* partially F-terminated AlN(0001) (three F to every four top Al atoms), surface Al atom (bonded to 3 N and F; 1.8 Å below the adsorbate-free surface's top heavy atom) beside reacted AlMe2Cl (split into C2H6Al (on Al and F) and Cl (on Al)), adsorbate coverage of 1.00 per nm²: r2SCAN on r2SCAN+rVV10 geometries (remark: the slab has an unscreened polarization field; other products may be lower) Bader charge of Al (ground state) 2.43 e, Bader charge of Al (with the core hole, counting its charge) 2.69 e
* bare RuAl (110) substrate, surface Al atom (bonded to 6 Ru and 3 Al, and to O of the adsorbate; 0.1 Å above the adsorbate-free surface's top heavy atom) beside intact adsorbed HCHO, adsorbate coverage of 1.00 per nm²: r2SCAN on r2SCAN+rVV10 geometries Bader charge of Al (ground state) 1.97 e, Bader charge of Al (with the core hole, counting its charge) 0.80 e
* Si(100)-(2×1):Cl with Cl–Si–Si–Cl dimers, Al atom (bonded to 3 Cl, and to Cl of the surface) of intact adsorbed AlCl3, adsorbate coverage of 0.85 per nm²: r2SCAN on r2SCAN+rVV10 geometries Bader charge of Al (ground state) 2.37 e, Bader charge of Al (with the core hole, counting its charge) 2.49 e, adsorbate's gain of Bader electrons with the core hole (which overstates the charge transfer) 0.20
* corundum (Al2O3), vacancy–germanium defect pair (v_O–Ge_Al), defect charge of -1: r2SCAN meta-GGA (remark: the vacancy's electrons may be shared out unevenly) Bader charge of Al (one atom 3.3 Å from the defect's centre) 2.53 e, Bader charge of O (one atom 3.3 Å from the defect's centre) -1.72 e, Bader charge of O (one atom 4.5 Å from the defect's centre) -1.68 e, Bader charge of O (one atom 4.9 Å from the defect's centre) -1.68 e
* additional aluminum atom in the amorphous La2Si2O7 matrix, net charge +3, mean of per-cell minimum-energy sites: r2SCAN meta-GGA (remark: a learned potential made the glass) Bader charge of Al 2.58 e, net spin moment 0 μB
* gaseous trimethylaluminium (AlMe3), Al atom (bonded to 3 C), isolated gas-phase molecule: r2SCAN on r2SCAN+rVV10 geometries Bader charge of Al (ground state) 2.25 e, Bader charge of Al (with the core hole, counting its charge) 2.28 e
* pristine aluminum (111) substrate, surface Al atom (bonded to 6 Al, and to F of the adsorbate; 0.4 Å above the adsorbate-free surface's top heavy atom; one of 2 alike) beside the adsorbed product of the step MoF6 → MoF5* + F*, adsorbate coverage of 0.91 per nm²: r2SCAN on r2SCAN+rVV10 geometries (remark: the product may have lower forms) Bader charge of Al (ground state) 0.75 e, Bader charge of Al (with the core hole, counting its charge) -0.40 e
* Al adatom on a free-standing 1T-TiS2 monolayer with a nearest-neighbour S divacancy across the layer, one vacancy in the top and one in the bottom face, at the relaxed adatom position: r2SCAN+rVV10 Bader charge of Al 1.28 e, shortest Al-S distance 2.42 Å
* α-cristobalite SiO2(101) with 4.9 single silanols per nm², Al atom (bonded to 4 C) of intact adsorbed Al2Me6, coverage 0.61 per nm²: r2SCAN on r2SCAN+rVV10 geometries (remark: partly dissociated, with a bond stretched by over 18%) Bader charge of Al (ground state) 2.27 e, Bader charge of Al (with the core hole, counting its charge) 2.25 e, adsorbate's gain of Bader electrons with the core hole (which overstates the charge transfer) 0.07
* bare NiAl (110) substrate, surface Al atom (bonded to 6 Ni and 2 Al, and to 2 F of the adsorbate; 0.5 Å above the adsorbate-free surface's top heavy atom) beside reacted WF6 (split into F5W (on Al and Ni) and F (on Al)), adsorbate coverage of 1.08 per nm²: r2SCAN on r2SCAN+rVV10 geometries (remark: other products may be lower) Bader charge of Al (ground state) 1.98 e, Bader charge of Al (with the core hole, counting its charge) 1.01 e
* Ru(0001) slab with H adatoms in threefold fcc sites at full monolayer coverage, Al atom (bonded to 3 Cl, and to Ru of the surface) of intact adsorbed AlCl3, adsorbate coverage of 0.99 per nm²: r2SCAN on r2SCAN+rVV10 geometries Bader charge of Al (ground state) 2.32 e, Bader charge of Al (with the core hole, counting its charge) 2.05 e, adsorbate's gain of Bader electrons with the core hole (which overstates the charge transfer) 0.90
* individual Al atom on a free-standing 1H-WSe2 membrane with a single-atom W vacancy, binding site reached from above the sheet: r2SCAN+rVV10 Bader charge of Al 2.27 e, Hirshfeld moment of Al 0.08 μB, net spin moment 3 μB, shortest Al-Se distance 2.54 Å
* an extra Al atom in amorphous NbN, relaxed from the largest voids, mean over sites: r2SCAN meta-GGA (remark: a learned potential made the glass) Bader charge of Al (at rest) 1.59 e, Bader volume of Al (at rest) 8.6 Å³, magnetic moment of Al (at rest) 0.0 μB, distance from Al to its nearest atom (at rest) 1.91 Å
* amorphous Al2O3 layer between (001)-oriented TiN electrodes, Al atom (bonded to 4 O at 1.81 to 1.99 Å and 1 N at 1.93 Å; 2.0 Å into the amorphous Al2O3 from the electrode's outer plane) in a stack: r2SCAN meta-GGA (remark: one small model of the interface; the stack has a lower, rebuilt form) Bader charge of Al (ground state) 2.58 e, gain of electrons on the atom with a core hole (in the bands within about 1 eV of the Fermi level) 0.04
* W(110)/amorphous Al2O3/W(110) with an excess of 6.2 O atoms nm⁻², added Al atom (bonded to 1 O at 1.95 Å and 8 W at 2.65 to 3.18 Å; in the electrode's outer plane) at Al on W's site (in the electrode's outer plane) in a stack: r2SCAN meta-GGA (remark: one small model of the interface; the stack has a lower, rebuilt form; includes a wider rearrangement of the stack) Bader charge of Al (ground state) 1.71 e
* NiSi (Pnma, orthorhombic), aluminum diffusing by the vacancy mechanism, at a Si lattice site with a paired Si vacancy, cell axes ordered b < a < c: r2SCAN meta-GGA Bader charge of Al (in the lowest state) 1.99 e, magnetic moment of Al (in the lowest state) 0.0 μB, relaxation volume (in the lowest state) -4.1 Å³, shortest Al-Ni distance (in the lowest state) 2.36 Å, shortest Al-Si distance (in the lowest state) 2.67 Å
* m-ZrO2, fluorine–aluminum defect pair (F_O–Al_Zr), charge 0, on the O site with 3 Zr at 2.05 to 2.16 Å, atom: Al with 5 O at 1.84 to 2.00 Å and 1 F at 2.36 Å, part of the defect: r2SCAN meta-GGA Bader charge of Al (ground state) 2.52 e
* amorphous HfO2 layer between (001)-oriented Ti3AlC electrodes, Al atom (bonded to 2 O at 1.82 to 1.84 Å and 4 Ti at 2.77 to 2.87 Å; in the electrode's outer plane) in a stack: r2SCAN meta-GGA (remark: one small model of the interface; the stack's own moments are left out) Bader charge of Al (ground state) 0.53 e
* isolated Al atom dissolved in compacted a-SiO2, q = 0 e, averaged over the simulation cells: r2SCAN meta-GGA (remark: the glass is a bond-switching model) Bader charge of Al (at the start of migration) 2.12 e, net spin moment (at the start of migration) 1 μB, distance from Al to its nearest atom (at the start of migration) 1.71 Å, strain energy of the glass (at the start of migration) 9.95 eV
* rutile SnO2 (P4_2/mnm, tetragonal), antimony–aluminum defect pair (Sb_Sn–Al_Sn), charge 0, atom: Al with 6 O at 1.93 to 2.02 Å, part of the defect: r2SCAN meta-GGA Bader charge of Al (ground state) 2.53 e
* bare amorphous InGaZnO4, Al atom (bonded to 3 Cl, and to 2 O of the surface) of intact adsorbed AlCl3, coverage 0.86 per nm²: r2SCAN on r2SCAN+rVV10 geometries (remark: one small patch, and a learned potential made the glass) Bader charge of Al (ground state) 2.44 e, Bader charge of Al (with the core hole, counting its charge) 2.65 e, adsorbate's gain of Bader electrons with the core hole (which overstates the charge transfer) 0.32
* TiTaN2 (I4_1/amd, tetragonal), substitutional aluminum impurity at the nitrogen site, chemically ordered alloy: r2SCAN meta-GGA Bader charge of Al 0.84 e, magnetic moment of Al 0.0 μB, relaxation volume 14.3 Å³, shortest Al-N distance 2.13 Å, shortest Al-Ti distance 2.27 Å, shortest Al-Ta distance 2.39 Å
* amorphous HfO2 layer between (001)-oriented TiN electrodes, added Al atom (bonded to 1 O at 1.86 Å and 4 N at 1.99 to 2.15 Å; 0.3 Å outside the electrode's outer plane) at Al on Ti's site (0.3 Å outside the electrode's outer plane) in a stack: r2SCAN meta-GGA (remark: one small model of the interface; the stack has a lower, rebuilt form) Bader charge of Al (ground state) 2.55 e
* Al on Zr's site in amorphous Zr61Ni39, mean over sites: r2SCAN meta-GGA (remark: a learned potential made the glass) Bader charge of Al 0.96 e, Bader volume of Al 12.3 Å³, magnetic moment of Al 0.0 μB, distance from Al to its nearest atom 2.47 Å
* additional aluminum atom in the amorphous TiSi matrix, inserted into the largest voids, then relaxed, average over sites: r2SCAN meta-GGA (remark: a learned potential made the glass) Bader charge of Al (at the easiest hop's saddle) 0.94 e, Bader volume of Al (at the easiest hop's saddle) 11.0 Å³, magnetic moment of Al (at the easiest hop's saddle) 0.0 μB, distance from Al to its nearest atom (at the easiest hop's saddle) 2.40 Å
* an extra Al atom in amorphous Al2O3, charge +3, mean over cells' lowest sites: r2SCAN meta-GGA (remark: a learned potential made the glass) Bader charge of Al 2.59 e, net spin moment 0 μB
* an extra Al atom in amorphous MoN, relaxed from the largest voids, mean over sites: r2SCAN meta-GGA (remark: a learned potential made the glass) Bader charge of Al (at the easiest hop's saddle) 2.32 e, Bader volume of Al (at the easiest hop's saddle) 4.8 Å³, magnetic moment of Al (at the easiest hop's saddle) 0.0 μB, distance from Al to its nearest atom (at the easiest hop's saddle) 1.83 Å
* additional aluminum atom in the amorphous Ni55W45 matrix, inserted into the largest voids, then relaxed, average over sites: r2SCAN meta-GGA (remark: a learned potential made the glass) Bader charge of Al (at rest) 1.91 e, Bader volume of Al (at rest) 5.5 Å³, magnetic moment of Al (at rest) 0.0 μB, distance from Al to its nearest atom (at rest) 2.32 Å
* gaseous fluorodimethylaluminium (AlMe2F), Al atom (bonded to F and 2 C), isolated gas-phase molecule: r2SCAN on r2SCAN+rVV10 geometries Bader charge of Al (ground state) 2.31 e, Bader charge of Al (with the core hole, counting its charge) 2.47 e
* MoP (P-6m2, hexagonal), aluminum diffusing by the vacancy mechanism, P-site substitutional–vacancy pair, vacancy also on the P site: r2SCAN meta-GGA Bader charge of Al (in the lowest state) 1.58 e, magnetic moment of Al (in the lowest state) 0.0 μB, relaxation volume (in the lowest state) -2.4 Å³, shortest Al-Mo distance (in the lowest state) 2.54 Å, shortest Al-P distance (in the lowest state) 3.13 Å
* one Al atom on free-standing monolayer 1H-WS2 with O in place of one S of the upper face, where it lands from below: r2SCAN+rVV10 Bader charge of Al 0.98 e, shortest Al-S distance 2.58 Å, shortest Al-W distance 3.34 Å
* Al substituting for Ni in amorphous Ni50Ta50, site-averaged: r2SCAN meta-GGA (remark: a learned potential made the glass) Bader charge of Al 1.44 e, Bader volume of Al 7.4 Å³, magnetic moment of Al 0.0 μB, distance from Al to its nearest atom 2.33 Å